DFT results

Compound & Space group & Theory & ΔE$_{f}$ [eV atom⁻¹] \\
\hline
AlInO$_{3}$ & R3m, #160 & PBE & -2.3 \\